Relaxed structures from a DFT study of interstitial H near the interface of amorphous Al2O3 on ZnO(11-20)

They can include metastable forms and reference structures, such as a clean host or a free molecule. Learned potentials proposed many of the starting structures, and made any amorphous part.

A periodic cell (Al50HO139Zn64, charge +1), relaxed in r2SCAN:
254
Lattice="11.2082 0 0 0 10.4233 0 0 0 24.4161" pbc="T T T"
Zn 7.527 2.699 0.255
O 3.937 7.161 0.518
O 9.649 1.736 0.589
Zn 3.821 5.16 0.63
O 7.556 10.054 0.6
Zn 9.547 10.202 0.595
O 7.542 4.606 0.705
Zn 1.852 2.617 0.793
O 1.858 4.624 0.763
O 9.461 7.284 0.843
Zn 1.989 7.917 0.78
Zn 7.626 7.937 0.825
O 1.996 9.817 0.815
O 3.773 2.08 0.858
Zn 9.296 5.251 0.936
Zn 3.742 0.074 0.951
O 6.707 2.08 2.195
Zn 6.723 0.128 2.304
Zn 10.33 2.518 2.25
O 4.717 4.643 2.3
Zn 6.625 5.198 2.253
Zn 4.818 7.802 2.256
O 10.382 9.768 2.344
O 1.024 1.963 2.391
Zn 4.869 2.677 2.411
O 10.397 4.515 2.369
O 1.117 7.174 2.432
O 6.671 7.196 2.354
Zn 10.474 7.812 2.43
O 4.871 9.791 2.359
Zn 1.03 10.399 2.36
Zn 1.024 5.222 2.475
O 9.457 1.952 3.923
Zn 7.598 2.614 3.853
O 7.57 4.585 3.921
O 3.904 7.196 3.907
O 7.607 9.777 3.896
O 3.895 1.953 3.967
Zn 2.019 2.561 3.971
O 2.014 4.54 4.01
Zn 3.862 5.219 3.965
Zn 9.443 5.159 3.986
O 9.476 7.139 3.993
Zn 2.041 7.828 4.019
Zn 7.612 7.792 3.961
O 2.033 9.796 3.992
Zn 3.907 10.392 3.981
Zn 9.473 10.399 3.955
O 6.691 1.936 5.507
Zn 10.417 2.554 5.523
Zn 6.668 5.174 5.542
Zn 4.828 7.781 5.543
Zn 6.701 10.382 5.527
O 1.079 1.931 5.589
Zn 4.828 2.56 5.587
O 4.801 4.538 5.569
O 10.417 4.53 5.583
Zn 1.069 5.168 5.613
O 1.092 7.146 5.615
O 6.686 7.15 5.588
Zn 10.428 7.766 5.585
O 10.443 9.745 5.559
O 4.83 9.758 5.612
Zn 1.096 10.379 5.603
Zn 7.628 2.536 7.118
O 7.62 4.508 7.141
O 7.681 9.711 7.107
O 3.9 1.913 7.222
O 9.492 1.905 7.155
Zn 2.03 2.556 7.175
O 2.009 4.528 7.229
Zn 3.88 5.121 7.198
Zn 9.487 5.136 7.205
O 3.889 7.105 7.154
O 9.505 7.112 7.204
Zn 7.639 7.736 7.195
Zn 2.03 7.756 7.221
O 2.042 9.736 7.232
Zn 3.888 10.372 7.215
Zn 9.539 10.352 7.189
O 4.99 9.616 8.737
O 1.1 1.921 8.8
O 6.708 1.876 8.765
Zn 4.841 2.491 8.845
Zn 10.429 2.519 8.752
O 4.81 4.482 8.832
O 10.427 4.491 8.823
Zn 6.687 5.095 8.751
Zn 1.07 5.162 8.834
O 6.736 7.072 8.843
Zn 4.853 7.591 8.764
Zn 10.436 7.747 8.799
O 10.451 9.72 8.828
Zn 6.879 10.341 8.752
Zn 1.098 10.369 8.83
O 1.101 7.137 8.856
H 4.928 9.665 9.742
Zn 2.035 2.631 10.336
O 7.64 4.463 10.331
O 9.519 1.821 10.373
Zn 7.663 2.493 10.35
O 3.894 7.053 10.38
O 9.538 7.057 10.412
Zn 2.076 7.767 10.422
O 7.734 9.658 10.352
O 3.899 1.987 10.511
O 1.974 4.581 10.483
Zn 3.882 5.088 10.461
Zn 9.507 5.073 10.463
Zn 7.663 7.702 10.452
O 1.907 9.729 10.493
Zn 9.569 10.253 10.512
Zn 3.509 0.172 11.131
O 5.054 9.559 11.377
Zn 10.497 2.418 11.919
O 1.175 1.813 11.979
O 6.761 1.828 12.039
Zn 6.789 5.083 12.002
Zn 4.859 7.744 11.991
Zn 6.73 10.213 12.027
O 10.498 4.374 12.075
O 4.886 4.538 12.124
Zn 10.424 7.604 12.063
Zn 4.897 2.533 12.168
Zn 1.105 5.192 12.211
O 6.721 7.059 12.224
O 1.2 7.231 12.229
O 10.399 9.583 12.226
Zn 1.006 10.242 12.224
O 8 4.131 13.134
O 9.204 6.533 13.221
O 2.692 9.507 13.17
O 2.46 4.235 13.305
O 7.951 9.31 13.259
O 9.313 1.546 13.403
O 3.567 1.648 13.367
Al 7.752 2.443 13.411
Al 2.039 2.525 13.391
O 3.762 6.838 13.38
Al 2.311 7.821 13.531
Al 9.643 4.842 13.65
Al 3.983 5.078 13.643
Al 7.813 7.574 13.57
Al 9.539 9.961 13.916
Al 3.708 0.11 14.24
O 0.228 5.549 14.341
O 0.638 2.871 14.367
O 5.357 10.104 14.45
O 11.146 0.283 14.559
O 6.787 1.992 14.797
Al 10.416 1.979 14.822
O 9.957 8.376 14.828
O 4.893 4.178 14.853
O 9.543 3.702 15.064
Al 11.162 7.086 15.13
O 1.389 8.161 15.058
Al 6.752 0.249 15.335
O 7.518 7.358 15.33
Al 1.289 4.33 15.361
O 8.546 10.412 15.514
O 2.783 5.551 15.639
O 2.571 0.309 15.661
Al 0.985 9.863 15.702
Al 6.173 3.221 15.933
O 2.445 3.034 16.056
O 6.851 4.875 16.246
Al 3.792 4.141 16.295
O 4.969 7.718 16.317
Al 8.985 7.826 16.263
Al 6.32 6.555 16.424
O 10.163 1.823 16.584
O 10.313 6.691 16.622
Al 9.944 3.576 16.793
O 4.699 2.648 16.914
O 0.308 4.407 16.871
O 6.324 0.066 17.037
Al 3.171 1.572 16.955
Al 3.447 6.742 16.968
Al 9.448 0.208 17.087
O 11.128 9.768 17.192
O 7.3 2.76 17.329
O 4.524 5.364 17.488
Al 5.027 9.132 17.64
O 1.736 6.802 17.707
O 8.739 8.817 17.678
O 3.915 0.069 17.861
Al 7.413 4.589 17.916
Al 0.167 5.919 17.983
O 7.203 6.61 17.995
Al 7.01 1.272 18.206
O 9.177 4.453 18.151
O 3.875 7.895 18.404
O 2.131 1.581 18.483
O 8.665 0.757 18.609
O 2.784 4.144 18.921
Al 7.603 8.111 18.873
Al 11.1 9.04 18.854
Al 1.313 3.059 19.137
Al 4.5 4.52 19.078
O 10.687 7.315 19.118
Al 2.355 7.638 19.144
O 6.15 9.121 19.138
Al 2.827 0.124 19.234
O 6.255 4.18 19.231
O 1.629 9.231 19.301
O 10.851 2.395 19.355
O 0.378 4.757 19.4
Al 9.959 3.961 19.747
O 6.277 1.486 19.9
Al 9.675 1.271 20.09
O 10.381 9.958 20.18
O 8.636 2.787 20.31
Al 6.964 3.141 20.522
O 2.18 6.638 20.494
O 8.16 7.745 20.495
Al 5.734 10.268 20.453
Al 9.802 6.968 20.647
Al 2.332 4.804 20.71
O 3.928 10.299 20.669
O 4.195 4.739 20.82
O 1.74 3.05 20.908
O 9.474 5.241 20.909
O 6.878 4.386 21.81
O 11.037 7.653 21.765
O 6.649 9.66 21.838
O 1.383 0.154 22.021
O 10.136 1.173 21.968
Al 10.875 9.921 21.953
Al 5.293 5.085 22.137
O 5.461 6.846 22.148
Al 7.104 7.79 22.118
Al 1.639 1.958 22.227
Al 1.605 7.106 22.151
O 1.833 5.285 22.391
Al 3.141 10.112 22.355
Al 8.651 4.944 22.509
O 2.937 8.274 22.54
O 3.299 1.574 22.731
O 8.481 6.796 22.781
O 8.785 3.301 23.109
Al 10.111 2.259 23.375
Al 4.58 7.922 23.414
O 10.154 9.226 23.442
O 0.667 2.738 23.522
O 4.629 4.169 23.525
O 6.124 1.574 23.633
O 10.298 5.326 23.6
Al 10.215 7.37 23.559
O 4.517 9.81 23.588
Al 6.362 10.165 23.612
Al 4.552 2.392 23.686
Al 0.839 5.109 23.794
O 6.392 8.25 23.809
O 0.865 7.005 23.922

A periodic cell (Al50HO139Zn64, net moment 1 μB), relaxed in r2SCAN:
254
Lattice="11.2082 0 0 0 10.4233 0 0 0 24.4161" pbc="T T T"
Zn 7.51 2.716 0.255
O 3.93 7.175 0.517
O 9.677 1.744 0.596
Zn 3.818 5.175 0.619
O 7.555 10.067 0.585
Zn 9.548 10.213 0.594
O 7.535 4.627 0.7
O 3.773 2.095 0.849
Zn 1.855 2.633 0.797
O 1.858 4.632 0.759
O 9.462 7.292 0.846
Zn 1.979 7.926 0.774
Zn 7.627 7.945 0.81
O 1.985 9.827 0.81
Zn 3.731 0.087 0.933
Zn 9.294 5.259 0.943
O 6.717 2.099 2.184
Zn 6.724 0.142 2.295
Zn 10.338 2.535 2.262
O 4.719 4.664 2.288
Zn 6.626 5.223 2.254
O 6.672 7.22 2.346
Zn 4.816 7.822 2.256
O 4.87 9.812 2.333
O 10.375 9.784 2.348
O 1.032 1.98 2.396
Zn 4.876 2.698 2.396
O 10.4 4.532 2.372
O 1.12 7.194 2.437
Zn 10.475 7.828 2.433
Zn 1.024 10.415 2.358
Zn 1.028 5.241 2.473
Zn 7.609 2.635 3.85
O 3.902 1.979 3.946
O 9.469 1.975 3.935
O 7.579 4.607 3.91
O 3.907 7.219 3.909
O 7.607 9.804 3.89
Zn 2.023 2.583 3.987
O 2.017 4.563 4.007
Zn 3.865 5.243 3.958
Zn 9.453 5.179 3.999
O 9.484 7.161 3.999
Zn 7.62 7.819 3.951
Zn 2.044 7.851 4.03
O 2.024 9.82 3.985
Zn 3.9 10.418 3.955
Zn 9.474 10.42 3.967
O 6.706 1.963 5.5
Zn 10.428 2.571 5.549
Zn 6.684 5.198 5.542
Zn 6.703 10.407 5.534
O 1.092 1.958 5.605
Zn 4.841 2.598 5.563
O 10.43 4.549 5.587
O 4.81 4.579 5.557
Zn 1.083 5.185 5.628
O 1.109 7.165 5.627
O 6.694 7.175 5.567
Zn 4.83 7.8 5.56
Zn 10.446 7.788 5.595
O 4.838 9.775 5.553
O 10.423 9.768 5.576
Zn 1.08 10.405 5.602
Zn 7.659 2.541 7.122
O 7.646 4.516 7.12
O 7.646 9.75 7.138
O 3.909 1.941 7.166
O 9.528 1.92 7.186
Zn 2.041 2.569 7.221
O 2.031 4.547 7.23
Zn 9.508 5.149 7.224
Zn 3.894 5.182 7.194
O 9.517 7.129 7.201
O 3.917 7.162 7.197
Zn 7.661 7.776 7.163
O 2.029 9.75 7.2
Zn 3.892 10.385 7.161
Zn 9.516 10.365 7.229
Zn 2.038 7.772 7.255
Zn 6.715 5.101 8.739
O 6.748 1.905 8.761
Zn 4.881 2.538 8.768
Zn 10.468 2.518 8.806
O 4.837 4.516 8.796
O 10.44 4.497 8.835
O 6.755 7.069 8.764
Zn 10.436 7.739 8.822
Zn 4.874 7.757 8.816
O 4.85 9.747 8.753
O 10.452 9.716 8.843
Zn 1.1 10.369 8.822
Zn 6.731 10.35 8.779
O 1.14 1.926 8.856
Zn 1.098 5.126 8.868
O 1.097 7.11 8.868
O 7.659 4.459 10.315
O 7.722 9.702 10.344
O 9.59 1.821 10.437
O 3.977 1.921 10.388
Zn 7.726 2.48 10.36
Zn 3.896 5.093 10.42
O 3.886 7.067 10.402
O 9.495 7.067 10.419
Zn 7.635 7.712 10.442
H 5.891 8.263 10.423
O 2.036 9.702 10.399
Zn 3.889 10.362 10.364
Zn 2.103 2.523 10.479
O 2.022 4.51 10.486
Zn 9.525 5.066 10.495
Zn 2.043 7.738 10.464
Zn 9.595 10.251 10.554
O 4.905 9.749 11.934
O 6.792 1.809 12.024
Zn 10.634 2.36 12.009
Zn 6.803 5.048 11.997
Zn 4.878 7.724 12.01
O 1.305 1.775 12.14
Zn 4.886 2.464 12.059
O 10.52 4.337 12.073
O 4.898 4.484 12.059
Zn 10.437 7.594 12.073
Zn 1.191 10.227 12.149
Zn 6.807 10.203 12.057
Zn 1.151 5.08 12.221
O 1.197 7.141 12.234
O 10.52 9.576 12.205
O 6.711 6.998 12.301
O 8.016 4.1 13.121
O 9.221 6.489 13.209
O 8.066 9.232 13.171
O 2.652 9.399 13.208
O 9.304 1.513 13.413
O 3.732 1.6 13.382
Al 7.755 2.42 13.413
O 2.474 4.166 13.373
O 3.754 6.773 13.371
Al 4.137 10.312 13.526
Al 9.658 4.803 13.648
Al 4.017 5.015 13.563
Al 7.847 7.534 13.595
Al 2.286 7.742 13.572
Al 2.18 2.398 13.746
Al 9.582 9.926 13.902
O 0.568 2.866 14.355
O 0.207 5.527 14.352
O 5.523 9.963 14.473
O 11.095 0.249 14.607
Al 10.392 1.937 14.845
O 6.785 1.987 14.811
O 4.919 4.221 14.841
O 9.93 8.326 14.836
O 9.514 3.695 15.087
Al 11.137 7.056 15.147
O 1.359 8.102 15.087
Al 1.271 4.336 15.311
O 7.512 7.32 15.346
Al 6.781 0.258 15.385
O 8.545 10.374 15.513
O 2.431 0.352 15.718
O 2.726 5.543 15.708
Al 0.988 9.843 15.707
O 2.511 2.981 15.77
Al 6.161 3.216 15.939
Al 3.781 4.149 16.244
O 6.864 4.853 16.254
O 4.961 7.706 16.327
Al 8.969 7.795 16.281
Al 6.292 6.521 16.431
O 10.133 1.809 16.61
O 10.295 6.646 16.642
Al 9.958 3.565 16.794
Al 3.162 1.503 16.852
O 4.654 2.679 16.916
O 0.354 4.355 16.89
Al 3.427 6.74 16.979
O 6.331 0.072 17.072
Al 9.442 0.179 17.088
O 11.086 9.726 17.208
O 7.276 2.745 17.35
O 4.539 5.368 17.465
Al 5.017 9.125 17.619
O 1.718 6.817 17.736
O 8.699 8.79 17.688
O 3.931 0.07 17.857
Al 7.415 4.573 17.919
Al 0.172 5.909 17.989
O 7.185 6.577 18.011
Al 7.016 1.262 18.229
O 9.184 4.433 18.158
O 2.14 1.611 18.428
O 3.867 7.895 18.41
O 8.667 0.736 18.624
O 2.765 4.165 18.877
Al 7.574 8.084 18.877
Al 11.094 9.036 18.865
Al 4.492 4.499 19.038
Al 1.311 3.058 19.105
O 10.676 7.312 19.131
O 6.129 9.099 19.145
Al 2.821 0.153 19.195
O 6.248 4.17 19.235
Al 2.35 7.664 19.153
O 1.622 9.256 19.311
O 10.853 2.392 19.372
O 0.377 4.759 19.42
Al 9.956 3.954 19.755
O 6.274 1.478 19.917
Al 9.671 1.266 20.089
O 10.376 9.953 20.202
O 8.63 2.78 20.318
Al 5.713 10.258 20.442
Al 6.954 3.135 20.523
O 2.172 6.654 20.498
O 8.142 7.731 20.503
Al 9.789 6.961 20.647
Al 2.308 4.816 20.673
O 3.906 10.313 20.658
O 4.177 4.74 20.786
O 1.757 3.045 20.878
O 9.459 5.234 20.918
O 6.861 4.384 21.811
O 11.02 7.629 21.777
O 6.632 9.658 21.834
O 1.371 0.172 22.038
O 10.129 1.184 21.98
Al 10.868 9.938 21.966
Al 5.269 5.089 22.108
O 5.444 6.849 22.145
Al 7.091 7.79 22.116
Al 1.636 1.979 22.213
Al 1.593 7.1 22.152
Al 3.128 10.121 22.34
O 1.817 5.277 22.372
Al 8.628 4.945 22.515
O 2.92 8.282 22.541
O 3.29 1.586 22.727
O 8.46 6.794 22.796
O 8.767 3.302 23.121
Al 10.108 2.275 23.38
Al 4.566 7.931 23.409
O 10.157 9.226 23.447
O 0.664 2.782 23.506
O 4.612 4.181 23.508
O 6.114 1.583 23.628
O 10.288 5.324 23.603
Al 10.214 7.363 23.558
O 4.506 9.819 23.575
Al 6.351 10.172 23.602
Al 4.544 2.405 23.674
Al 0.831 5.083 23.779
O 6.378 8.258 23.808
O 0.865 6.992 23.924

A periodic cell (Al50HO139Zn64, net moment 1 μB), relaxed in r2SCAN:
254
Lattice="11.2082 0 0 0 10.4233 0 0 0 24.4161" pbc="T T T"
Zn 7.522 2.717 0.256
O 3.924 7.176 0.506
O 9.64 1.752 0.582
Zn 3.806 5.178 0.626
O 7.543 10.076 0.589
Zn 9.534 10.219 0.596
O 7.527 4.644 0.66
O 3.764 2.097 0.843
Zn 1.845 2.637 0.789
O 1.845 4.639 0.753
O 9.449 7.307 0.84
Zn 1.979 7.934 0.781
Zn 7.614 7.967 0.833
O 1.974 9.838 0.774
Zn 3.719 0.092 0.943
Zn 9.279 5.278 0.952
O 6.707 2.106 2.165
Zn 6.62 5.216 2.235
Zn 6.709 0.151 2.303
Zn 10.322 2.533 2.251
O 4.712 4.661 2.281
O 6.66 7.214 2.346
Zn 4.806 7.818 2.257
O 4.861 9.808 2.327
O 10.365 9.784 2.336
Zn 1.015 10.413 2.337
O 1.012 1.976 2.374
Zn 4.864 2.697 2.398
O 10.385 4.531 2.361
O 1.105 7.192 2.419
Zn 10.461 7.831 2.439
Zn 1.01 5.24 2.474
Zn 7.587 2.63 3.845
O 3.883 1.968 3.935
O 9.444 1.966 3.912
O 7.558 4.602 3.898
O 3.886 7.208 3.893
O 7.591 9.794 3.885
Zn 2.006 2.573 3.965
O 2.003 4.552 3.995
Zn 3.852 5.232 3.953
Zn 9.432 5.172 3.992
O 9.461 7.151 3.988
Zn 2.024 7.84 4.02
Zn 7.597 7.809 3.964
O 2.009 9.808 3.961
Zn 3.884 10.408 3.951
Zn 9.457 10.413 3.957
O 6.682 1.954 5.491
Zn 10.399 2.559 5.526
O 4.793 4.559 5.55
Zn 6.663 5.186 5.534
Zn 4.814 7.788 5.538
O 4.821 9.762 5.549
Zn 6.687 10.398 5.527
O 1.06 1.94 5.57
Zn 4.816 2.58 5.559
O 10.404 4.537 5.58
Zn 1.059 5.172 5.609
O 1.07 7.15 5.604
O 6.675 7.163 5.584
Zn 10.405 7.774 5.594
O 10.404 9.753 5.566
Zn 1.061 10.388 5.576
Zn 7.618 2.55 7.112
O 7.609 4.526 7.139
O 7.619 9.731 7.139
O 3.884 1.925 7.175
O 9.48 1.909 7.156
Zn 2.015 2.553 7.164
O 2.009 4.528 7.214
Zn 9.48 5.138 7.21
Zn 3.873 5.157 7.179
O 3.88 7.136 7.16
O 9.477 7.117 7.209
Zn 2.012 7.764 7.211
Zn 7.613 7.755 7.201
O 2.012 9.741 7.187
Zn 3.882 10.368 7.153
Zn 9.484 10.355 7.201
Zn 6.685 5.15 8.745
O 1.093 1.908 8.798
O 6.704 1.894 8.757
Zn 4.853 2.547 8.761
Zn 10.42 2.509 8.757
O 4.817 4.519 8.805
O 10.424 4.484 8.829
Zn 1.074 5.136 8.827
Zn 4.812 7.734 8.764
Zn 10.434 7.733 8.795
O 4.826 9.73 8.777
O 10.4 9.708 8.842
Zn 6.727 10.345 8.76
Zn 1.04 10.352 8.775
O 1.095 7.114 8.851
O 6.694 7.13 8.864
Zn 3.742 0.023 10.29
Zn 7.659 2.499 10.334
Zn 2.065 2.589 10.333
O 7.642 4.474 10.32
O 9.506 1.81 10.386
O 3.94 1.956 10.429
Zn 3.895 5.091 10.43
O 3.925 7.067 10.415
O 9.543 7.061 10.431
Zn 2.077 7.723 10.414
Zn 7.686 7.707 10.449
O 1.973 9.692 10.387
O 7.639 9.682 10.398
O 1.998 4.554 10.477
Zn 9.517 5.069 10.47
Zn 9.522 10.24 10.528
H 5.557 9.296 10.649
O 5.115 9.499 11.493
Zn 10.518 2.389 11.914
O 1.197 1.806 11.981
Zn 6.789 5.056 11.987
O 6.769 1.844 12.066
Zn 4.856 2.455 12.116
O 10.515 4.355 12.083
O 4.888 4.499 12.112
Zn 4.86 7.604 12.069
Zn 10.457 7.63 12.06
Zn 1.169 10.225 12.11
Zn 1.122 5.169 12.188
O 1.222 7.206 12.24
O 10.49 9.611 12.22
Zn 6.808 10.283 12.187
O 6.738 7.035 12.258
O 8.017 4.152 13.146
O 9.254 6.534 13.239
O 8.042 9.27 13.249
O 2.734 9.455 13.183
O 2.453 4.226 13.325
O 9.319 1.544 13.419
O 3.586 1.681 13.423
Al 2.042 2.51 13.401
Al 7.77 2.469 13.431
O 3.759 6.783 13.444
Al 4 5.019 13.624
Al 7.852 7.548 13.579
Al 2.318 7.796 13.554
Al 9.675 4.839 13.656
Al 9.603 9.957 13.914
Al 3.735 0.103 14.195
O 0.644 2.864 14.383
O 0.234 5.533 14.367
O 5.421 10.13 14.373
O 11.155 0.291 14.605
O 6.808 2.014 14.821
Al 10.422 1.977 14.839
O 9.986 8.38 14.85
O 4.889 4.184 14.882
O 9.547 3.701 15.076
Al 11.169 7.074 15.142
O 1.401 8.142 15.082
Al 6.768 0.272 15.345
O 7.53 7.36 15.338
Al 1.29 4.321 15.378
O 8.55 10.404 15.517
O 2.609 0.286 15.656
O 2.753 5.539 15.698
Al 1.01 9.853 15.708
Al 6.17 3.236 15.948
O 2.444 3.023 16.075
Al 3.781 4.143 16.32
O 6.857 4.886 16.256
O 4.968 7.732 16.322
Al 8.997 7.835 16.266
Al 6.318 6.564 16.428
O 10.153 1.827 16.601
O 10.311 6.686 16.634
Al 9.936 3.579 16.806
Al 3.177 1.564 16.949
O 4.701 2.654 16.937
O 0.309 4.395 16.901
O 6.311 0.08 17.034
Al 3.435 6.742 16.978
Al 9.454 0.208 17.089
O 11.138 9.767 17.203
O 7.301 2.775 17.345
O 4.535 5.379 17.498
Al 5.021 9.135 17.648
O 1.725 6.818 17.728
O 8.741 8.821 17.684
O 3.915 0.073 17.877
Al 7.411 4.604 17.929
Al 0.161 5.923 17.997
O 7.194 6.62 18.005
Al 7.006 1.282 18.21
O 9.177 4.468 18.164
O 3.873 7.898 18.411
O 2.124 1.582 18.477
O 8.658 0.758 18.61
O 2.779 4.152 18.905
Al 7.6 8.122 18.874
Al 11.099 9.04 18.86
Al 1.309 3.064 19.121
Al 4.495 4.529 19.082
O 10.674 7.318 19.13
O 6.148 9.134 19.137
Al 2.82 0.135 19.242
O 6.251 4.191 19.241
Al 2.355 7.652 19.155
O 1.626 9.24 19.315
O 10.845 2.408 19.352
O 0.384 4.768 19.424
Al 9.956 3.972 19.76
O 6.272 1.497 19.902
Al 9.67 1.279 20.087
O 10.376 9.967 20.177
O 8.63 2.794 20.308
Al 6.96 3.152 20.532
O 2.177 6.65 20.5
O 8.15 7.758 20.495
Al 5.727 10.281 20.454
Al 2.305 4.814 20.698
Al 9.787 6.978 20.662
O 3.923 10.308 20.672
O 4.176 4.753 20.817
O 1.741 3.05 20.892
O 9.463 5.249 20.919
O 6.866 4.402 21.813
O 11.03 7.673 21.763
O 6.646 9.673 21.834
O 1.375 0.166 22.013
O 10.129 1.181 21.96
Al 10.867 9.929 21.951
Al 5.279 5.1 22.132
O 5.452 6.862 22.14
Al 7.096 7.806 22.12
Al 1.63 1.97 22.22
Al 1.593 7.115 22.154
O 1.801 5.29 22.379
Al 3.13 10.124 22.357
Al 8.64 4.958 22.529
O 2.926 8.286 22.533
O 3.289 1.586 22.722
O 8.48 6.817 22.772
O 8.774 3.304 23.093
Al 10.102 2.268 23.369
Al 4.571 7.937 23.41
O 10.144 9.243 23.439
O 0.655 2.753 23.508
O 4.61 4.184 23.514
O 6.113 1.591 23.609
O 10.279 5.339 23.604
Al 10.205 7.389 23.564
O 4.51 9.822 23.577
Al 6.35 10.183 23.607
Al 4.542 2.408 23.675
Al 0.82 5.119 23.792
O 6.384 8.264 23.803
O 0.854 7.016 23.917
